Computed values

We ran GGA-PBEsol on the (0001) facet of Y-In compound Y<sub>3</sub>In (P6<sub>3</sub>/mmc, no. 194) and found that its surface energy σ is 1.07 J/m^2. We ran GGA-PBEsol on the (100) facet of Ti<sub>4</sub>N<sub>5</sub> (titanium nitride) (I4/m, no. 87) and found that its surface energy σ is 1.52 J/m^2. We ran r2SCAN meta-GGA on the B2 HfPd(111) surface and found that its surface energy σ is 1.76 J/m^2. When the (11-23) facet of Zn<sub>2</sub>Al<sub>3</sub>CrO<sub>8</sub> (zinc aluminum chromium oxide) (R-3m, no. 166) is calculated with r2SCAN meta-GGA, the surface energy σ is 1.94 J/m^2. We ran r2SCAN meta-GGA on the (105) surface of ScHf4N5 (Immm) and found that its surface energy σ is 1.66 J/m^2. We ran GGA-PBEsol on the (101) surface of HfPtSi (Pnma) and found that its surface energy σ is 2.42 J/m^2. When a (100)-oriented surface of Y3AgN (Pm-3m) is calculated with r2SCAN meta-GGA, the surface energy σ is 0.99 J/m^2. When the (11-21) facet of Zr<sub>6</sub>RhTe<sub>2</sub> (zirconium rhodium telluride) (P-62m, no. 189) is calculated with r2SCAN meta-GGA, the surface energy σ is 1.48 J/m^2. When the (001) facet of Cs<sub>2</sub>CaH<sub>4</sub> (cesium calcium hydride) (I4/mmm, no. 139) is calculated with r²SCAN+rVV10, the surface energy σ is 0.17 J/m^2. We ran GGA-PBEsol on the (001) facet of ScTaGe (scandium tantalum germanide) (P4/nmm, no. 129) and found that its surface energy σ is 1.17 J/m^2. When the (20-1) surface of BiHg8Cd7O16 (C2/m) is calculated with r2SCAN meta-GGA, the surface energy σ is 0.41 J/m^2. When the (010) surface of Mg7Zn16SnS24 (Pm) is calculated with r2SCAN meta-GGA, the surface energy σ is 0.41 J/m^2. When the MgZn2-type ScRu<sub>2</sub>(10-13) surface is calculated with r²SCAN+rVV10, the surface energy σ is 2.57 J/m^2. When the (02-3) facet of Sr<sub>8</sub>CeZr<sub>7</sub>O<sub>24</sub> (strontium cerium zirconium oxide) (P-1, no. 2) is calculated with r2SCAN meta-GGA, the surface energy σ is 1.23 J/m^2. We ran r²SCAN+rVV10 on the (010) facet of Ba<sub>4</sub>Ti<sub>3</sub>O<sub>10</sub> (barium titanium oxide) (Cmce, no. 64) and found that its surface energy σ is 0.92 J/m^2. We ran r2SCAN meta-GGA on the (310) facet of Sc<sub>3</sub>MgN (scandium magnesium nitride) (Pm-3m, no. 221) and found that its surface energy σ is 1.56 J/m^2. We ran r2SCAN meta-GGA on the (110) facet of zinc dinitrate (Zn(NO<sub>3</sub>)<sub>2</sub>) (Pa-3, no. 205) and found that its surface energy σ is 0.29 J/m^2. When the (001) facet of Li-Ag-Cd compound LiAg<sub>5</sub>Cd<sub>4</sub> (P-1, no. 2) is calculated with r2SCAN meta-GGA, the surface energy σ is 0.84 J/m^2. When the Gd<sub>3</sub>B<sub>2</sub>N<sub>4</sub>(110) surface (Immm, no. 71) is calculated with r2SCAN meta-GGA, the surface energy σ is 1.31 J/m^2. When the (20-21) surface of PdBi (P63/mmc) is calculated with r2SCAN meta-GGA, the surface energy σ is 0.69 J/m^2. We ran r2SCAN meta-GGA on the (110) facet of Zr-Mo-Al compound ZrMo<sub>2</sub>Al<sub>4</sub> (I4/mmm, no. 139) and found that its surface energy σ is 2.02 J/m^2. When the C<sub>4</sub>S<sub>6</sub>(101) surface (P2<sub>1</sub>/c, no. 14) is calculated with r²SCAN+rVV10, the surface energy σ is 0.19 J/m^2. We ran r²SCAN+D4 on the (0001) surface of Bi4SeS2 (R-3m) and found that its surface energy σ is 0.17 J/m^2. When the (001) surface of V5C2 (C2/m) is calculated with r2SCAN meta-GGA, the surface energy σ is 3.03 J/m^2.